YZnRhGe2 (space group I-4m2), neutral Rh vacancy, 25-atom cell; DFT-r2SCAN; density of states within about 0.4 eV of the Fermi level: 0.355 states/eV per atom
trigonal NbMo2CrC2 (space group P3m1, No. 156), Zr_Nb, 1 out of 4; TASK (remark: doubtful: the average over energy may be far from the value at the Fermi level itself, and can even change the other way); density of states within about 0.4 eV of the Fermi level: 0.528 states/eV per atom
tetragonal VCoPtPd (space group I-4m2, No. 119), Rh_Co, 1 out of 8; DFT-r2SCAN (remark: doubtful); density of states within about 0.4 eV of the Fermi level: 0.702 states/eV per atom; spin polarisation near the Fermi level: -54.04 %; net spin moment of the cell: 1.734 μB; largest spin moment on one atom: 1.929 μB
Mg3Zn2Sn (space group P4/mmm); DFT-PBEsol (remark: doubtful); density of states within about 0.4 eV of the Fermi level: 0.331 states/eV per atom
cubic IrRh7 (space group Fm-3m, No. 225), Ni_Ir, 1 out of 4; DFT-HSE06; density of states within about 0.4 eV of the Fermi level: 0.893 states/eV per atom
tetragonal Ti5GaSb2 (space group I4/mcm, No. 140), neutral V_Sb, 32 atoms/cell; DFT-PBEsol; density of states within about 0.4 eV of the Fermi level: 0.987 states/eV per atom
Zr3Pd2In (space group P4/mmm); r2SCAN+SOC; density of states within about 0.4 eV of the Fermi level: 0.860 states/eV per atom
rhombohedral Mg3Rh3In (space group R-3m, No. 166), neutral Rh_Mg, 28 atoms/cell; DFT-r2SCAN; density of states within about 0.4 eV of the Fermi level: 0.434 states/eV per atom
hexagonal Zr5CSb3 (space group P63/mcm, No. 193), Ti_Zr (17-fold site), 1 out of 20; DFT-PBEsol; density of states within about 0.4 eV of the Fermi level: 0.542 states/eV per atom
hexagonal La10In3Sb3 (space group P-62m, No. 189), neutral In_i, 32 atoms/cell; r2SCAN+rVV10; density of states within about 0.4 eV of the Fermi level: 0.940 states/eV per atom
Ag2CuAl4 (space group Imm2); DFT-PBEsol; density of states within about 0.4 eV of the Fermi level: 0.330 states/eV per atom
rhombohedral AlSnS2 (space group R-3m, No. 166); DFT-HSE06; density of states within about 0.4 eV of the Fermi level: 0.144 states/eV per atom
monoclinic Ta3W5C3N5 (space group Pm, No. 6); DFT-HSE06; density of states within about 0.4 eV of the Fermi level: 0.334 states/eV per atom
hexagonal WNi2 (space group P6/mmm, No. 191), neutral V_W, 36 atoms/cell; DFT-PBEsol; density of states within about 0.4 eV of the Fermi level: 1.143 states/eV per atom
Ta2NbTe4 (space group Pm); DFT-PBEsol; density of states within about 0.4 eV of the Fermi level: 0.402 states/eV per atom; energy of mixing from Nb3Te4 and Ta3Te4 in the P63/m structure: -1.765 meV/atom
Mg4La2PdAu (space group Amm2), Ni substituting for Au, 1 in 4; DFT-r2SCAN; density of states within about 0.4 eV of the Fermi level: 0.563 states/eV per atom